First-principles data

r2SCAN predicts that monoclinic magnesium tantalum niobium nitride (Mg2TaNb3N6) (C2/m, monoclinic) has a spectral width of the hyperbolic regime of 0.00 eV and an average imaginary part of the interband relative permittivity (800–2500 nm) of 42.

r2SCAN predicts that Sm2BiO2 (I4/mmm) has a spectral width of the hyperbolic regime of 1.86 eV and an average imaginary part of the interband relative permittivity (800–2500 nm) of 1.3.

r2SCAN gives monoclinic Ta-W-Mo compound TaW2Mo8 (C2/m, monoclinic) a spectral width of the hyperbolic regime of 0.00 eV and an average imaginary part of the interband relative permittivity (800–2500 nm) of 28.

r2SCAN predicts that Sr2Rh4Ge3Sb (P-4m2) has a spectral width of the hyperbolic regime of 0.00 eV and an average imaginary part of the interband relative permittivity (800–2500 nm) of 39.

r2SCAN gives orthorhombic yttrium gallium sulfide (Y6GaS4) (Cmcm, orthorhombic) a spectral width of the hyperbolic regime of 0.00 eV and an average imaginary part of the interband relative permittivity (800–2500 nm) of 30.

r²SCAN+rVV10 predicts that orthorhombic indium fluoride (InF) (Pnma, orthorhombic) has a spectral width of the hyperbolic regime of 0.18 eV and an average imaginary part of the interband relative permittivity (800–2500 nm) of 1.1.

r2SCAN predicts that orthorhombic Ca-Ni-Sn compound Ca2NiSn3 (Fmmm, orthorhombic) has a spectral width of the hyperbolic regime of 0.00 eV and an average imaginary part of the interband relative permittivity (800–2500 nm) of 18.

r2SCAN predicts that monoclinic Ca-Ag-Sn compound Ca8Ag2Sn (C2/m, monoclinic) has a spectral width of the hyperbolic regime of 0.00 eV and an average imaginary part of the interband relative permittivity (800–2500 nm) of 36.

r2SCAN gives tetragonal calcium ruthenium gallium nitride (Ca2RuGaN) (P4/mmm, tetragonal) a spectral width of the hyperbolic regime of 0.06 eV and an average imaginary part of the interband relative permittivity (800–2500 nm) of 40.

r2SCAN gives PtCu5Zn4 (C2/m) a spectral width of the hyperbolic regime of 0.00 eV and an average imaginary part of the interband relative permittivity (800–2500 nm) of 37.

r2SCAN predicts that orthorhombic Y-Pt-Ag-Ga compound Y2PtAgGa4 (Amm2, orthorhombic) has a spectral width of the hyperbolic regime of 0.00 eV and an average imaginary part of the interband relative permittivity (800–2500 nm) of 32.

r2SCAN gives monoclinic Y6As2PSe3 (C2/m, monoclinic) a spectral width of the hyperbolic regime of 0.00 eV and an average imaginary part of the interband relative permittivity (800–2500 nm) of 5.2.